r²SCAN gives Na2Mg2P3O9N (space group P213) an elastic constant C<sub>11</sub> of 103 GPa, an elastic constant C<sub>12</sub> of 59.9 GPa and an elastic constant C<sub>44</sub> of 56.8 GPa.
r2SCAN+rVV10 gives Bi<sub>4</sub>Sc<sub>5</sub> (space group I4/m) an elastic constant C<sub>16</sub> of 6.5 GPa.
r2SCAN+rVV10 gives Ca<sub>2</sub>Sb (space group I4/mmm) an elastic constant C<sub>11</sub> of 71.1 GPa, an elastic constant C<sub>12</sub> of 18.1 GPa, an elastic constant C<sub>13</sub> of 19.1 GPa, an elastic constant C<sub>33</sub> of 101 GPa, an elastic constant C<sub>44</sub> of 28.4 GPa and an elastic constant C<sub>66</sub> of 33.8 GPa.
r²SCAN gives Y3Fe2Si4 (space group C2/m) an elastic constant C<sub>46</sub> of 0.7 GPa.
r²SCAN predicts that durangite (NaAlAsO<sub>4</sub>F) has an elastic constant C<sub>46</sub> of 15.0 GPa.
r²SCAN predicts that Ti5WAl2 (space group I4/mmm) has an elastic constant C<sub>11</sub> of 241 GPa, an elastic constant C<sub>12</sub> of 67.8 GPa, an elastic constant C<sub>13</sub> of 97.0 GPa, an elastic constant C<sub>33</sub> of 200 GPa, an elastic constant C<sub>44</sub> of 84.9 GPa and an elastic constant C<sub>66</sub> of 46.5 GPa.
r²SCAN gives Ru<sub>2</sub>Tm (space group P6<sub>3</sub>/mmc) an elastic constant C<sub>11</sub> of 256 GPa, an elastic constant C<sub>12</sub> of 179 GPa, an elastic constant C<sub>13</sub> of 142 GPa, an elastic constant C<sub>33</sub> of 248 GPa and an elastic constant C<sub>44</sub> of 42.7 GPa.
r²SCAN gives RbH<sub>2</sub>PO<sub>2</sub> (space group Pnma) an elastic constant C<sub>11</sub> of 21.1 GPa, an elastic constant C<sub>12</sub> of 16.2 GPa, an elastic constant C<sub>13</sub> of 7.6 GPa, an elastic constant C<sub>22</sub> of 43.9 GPa, an elastic constant C<sub>23</sub> of 10.4 GPa and an elastic constant C<sub>33</sub> of 20.2 GPa.
r2SCAN+rVV10 gives SrLaAuTe3 (space group Cmcm) an elastic constant C<sub>44</sub> of 1.3 GPa, an elastic constant C<sub>55</sub> of 21.1 GPa and an elastic constant C<sub>66</sub> of 24.2 GPa.
r²SCAN gives Zr<sub>2</sub>AgTeO<sub>8</sub> (space group C2/m) an elastic constant C<sub>11</sub> of 415 GPa, an elastic constant C<sub>12</sub> of 22.2 GPa, an elastic constant C<sub>13</sub> of 134 GPa, an elastic constant C<sub>22</sub> of 352 GPa, an elastic constant C<sub>23</sub> of 150 GPa and an elastic constant C<sub>33</sub> of 355 GPa.
r²SCAN predicts that GaAg<sub>2</sub>Mg<sub>2</sub> (space group C2/m) has an elastic constant C<sub>46</sub> of -3.1 GPa.
r²SCAN predicts that Fe2NiAuN (space group P4/mmm) has an elastic constant C<sub>11</sub> of 296 GPa, an elastic constant C<sub>12</sub> of 121 GPa, an elastic constant C<sub>13</sub> of 137 GPa, an elastic constant C<sub>33</sub> of 331 GPa, an elastic constant C<sub>44</sub> of 75.5 GPa and an elastic constant C<sub>66</sub> of 74.3 GPa.